DFT results

Within detailed balance with unit sticking on optB88-vdW//rev-vdW-DF2, Si3H8 on the Ni/Si-terminated NiSi(010) surface (b < a < c setting) (remark: the same calculation in rev-vdW-DF2 missed its lab check on binding energies; an adsorbate has partly split; some starts fell apart, so it may be short-lived) is found to have a log10 of the desorption rate constant in s⁻¹ at 200 °C of 2.6, a log10 of the desorption rate constant in s⁻¹ at 300 °C of 5.4 and a log10 of the desorption rate constant in s⁻¹ at 400 °C of 7.3.
Within detailed balance with unit sticking on r²SCAN+rVV10//rev-vdW-DF2, SiH2(CH3)2 on Mo(110) (remark: the same calculation in rev-vdW-DF2 missed its lab check on binding energies; some starts fell apart, so it may be short-lived) is found to have a log10 of the desorption rate constant in s⁻¹ at 200 °C of -8.9, a log10 of the desorption rate constant in s⁻¹ at 300 °C of -4.4 and a log10 of the desorption rate constant in s⁻¹ at 400 °C of -1.3.
Within detailed balance with unit sticking on r²SCAN+rVV10//rev-vdW-DF2, SiCl4(ads) on the mixed Mo–Si termination of tetragonal MoSi2(110) (remark: the same calculation in rev-vdW-DF2 missed its lab check on binding energies) is found to have a log10 of the desorption rate constant in s⁻¹ at 200 °C of -0.9, a log10 of the desorption rate constant in s⁻¹ at 300 °C of 1.9 and a log10 of the desorption rate constant in s⁻¹ at 400 °C of 3.9.
CHCCCH on Ru(10-15) was studied in detailed balance with unit sticking on RPBE//rev-vdW-DF2 (remark: the same calculation in rev-vdW-DF2 missed its lab check on binding energies), where its log10 of the desorption rate constant in s⁻¹ at 200 °C equals -20.8, its log10 of the desorption rate constant in s⁻¹ at 300 °C equals -14.0 and its log10 of the desorption rate constant in s⁻¹ at 400 °C equals -9.3.
Al(CH3)2Cl adsorbed on Rh(211) was studied in detailed balance with unit sticking on r²SCAN+rVV10//rev-vdW-DF2 (remark: the same calculation in rev-vdW-DF2 missed its lab check on binding energies; some starts fell apart, so it may be short-lived; the slab's lower magnetic state isn't used), where its log10 of the desorption rate constant in s⁻¹ at 200 °C equals -12.8, its log10 of the desorption rate constant in s⁻¹ at 300 °C equals -7.6 and its log10 of the desorption rate constant in s⁻¹ at 400 °C equals -4.0.